First-principles data

Al$_2$AuSc$_3$(110) surface (P4/mmm, No. 123), 7.2 Å slab by AM05 → workfunction 3.52 eV
Ti$_5$C$_4$N (R$\bar{3}$m, No. 166) by r2SCAN → mean density of states in a window of roughly ±0.4 eV centred on E$_F$ 0.208 states/eV per atom
GaAl$_3$SbAs$_3$ (R3m, No. 160) by LDA → calculated E$_g$ 0.58 eV
InSb$_4$Te$_7$ (P$\bar{3}$m1, No. 164), point defect In$_\text{Sb}^{0}$ (site 1 of 2), 36 atoms per supercell by r²SCAN+D3(BJ) → mean density of states in a window of roughly ±0.4 eV centred on E$_F$ 0.218 states/eV per atom
Co$_5$Ru$_2$(0001) surface (R$\bar{3}$m, No. 166), 14.2 Å slab by r²SCAN+rVV10 (remark: doubtful: it includes the strain energy of another functional's geometry) → surface energy σ 2.84 J/m2
MnCoNi6 (C2/m), neutral H interstitial, 32-atom cell, from the pure elements by HSE06 (remark: doubtful: it includes the strain energy of another functional's geometry) → E$_{form}$ 0.30 eV
CoSi(100) surface (P2$_1$/c, No. 14), 7.6 Å slab by r2SCAN → workfunction 4.71 eV [experiment: CoSi (P213): work function 4.87 eV (polycrystal)]
BiHf$_2$Sc$_2$As (Imma, No. 74) by r2SCAN → average bond length from As to its 9 closest atoms 2.941 angstrom
ZrPdIn2, (001) film, about 10 Å thick (on the ordered crystal's own axes) by HSE06 → calculated E$_g$ 0.00 eV
MgBaO$_2$ (P3$_1$21, No. 152), point defect Vac$_\text{Ba}^{0}$, 36 atoms per supercell, pure elements as reference by r2SCAN → E$_{form}$ 8.48 eV
NbTa$_2$N$_3$ (Amm2, No. 38), point defect Vac$_\text{Nb}^{0}$, 30 atoms per supercell, pure elements as reference by PBEsol → E$_{form}$ 3.81 eV
tetragonal WO$_3$ (P4/ncc, No. 130), point defect Bi$_\text{W}$, substituted fraction x = 1/8 by r2SCAN → calculated largest spacing between adjacent energy levels near the Fermi level 1.210 eV, calculated HOMO-LUMO gap 0.000 eV [experiment: undoped WO3 (monoclinic, P21/c): band gap 2.8 eV]
NiTa$_3$Zr$_3$Ge$_2$ (P$\bar{6}$2m, No. 189) by OFR2 (remark: doubtful: it includes the strain energy of another functional's geometry) → formation energy per atom -0.33 eV/atom
CdPbOCl$_2$ (P2$_1$/c, No. 14) by PBEsol (remark: doubtful) → directionally averaged hole effective mass (harmonic mean) 6.675 m_e
ScY$_2$La$_3$Te$_6$ (C2/m, No. 12), point defect Vac$_\text{Y}^{0}$, 36 atoms per supercell by r2SCAN → mean radial displacement of the defect's first coordination shell (positive outward) -0.045 angstrom, largest displacement of a host atom 0.072 angstrom
ScNaCs$_2$H$_6$ (Fm$\bar{3}$m, No. 225) by PBEsol → lowest zone-centre optic mode frequency (negative when imaginary) 69.94 1/cm
AuAgN$_2$O$_6$ (P2, No. 3) by SCAN+rVV10 (remark: doubtful: it relaxed to a cell whose proportions differ from the given one's by over 8%) → electron band mass 2.62 m_e
ordered K$_{0.4}$Li$_{0.6}$I (C2/m, No. 12) by HSE06+SOC → calculated largest spacing between adjacent energy levels near the Fermi level 4.630 eV, calculated HOMO-LUMO gap 4.630 eV
Cu$_3$Au$_{12}$Mn (P4/mmm, No. 123) by r2SCAN → spin polarisation near the Fermi level -6.24 %, maximum local spin moment 4.472 μ_B
HfZr2N (Immm), (010) surface, 6.6 Å film by LDA → surface energy σ 2.13 J/m2
Zr$_4$S$_2$Se$_5$Te (P3m1, No. 156), point defect O$_\text{S}$ (site 1 of 2), substituted fraction x = 1/6 by HSE06+D3(BJ) (remark: doubtful) → mean density of states in a window of roughly ±0.4 eV centred on E$_F$ 0.120 states/eV per atom
O3-NaCoO2 (R-3m), (11-20) surface, 4.3 Å film by r2SCAN (remark: doubtful: the run may have ended in a false, metastable or unconverged electronic or spin state) → maximum local spin moment 3.045 μ_B
NdNi2Ge2 (I4/mmm, no. 139), (100) slab, 8.1 Å thick film by PBEsol → average nearest-neighbour interatomic distance 2.436 angstrom, geometric slab thickness excluding atomic radii 6.471 angstrom, shortest nearest-neighbor distance 2.297 angstrom
ordered In$_{0.5}$Al$_{0.5}$Se(001) surface (C2/c, No. 15), 7.4 Å slab by HSE06 → calculated E$_g$ 2.04 eV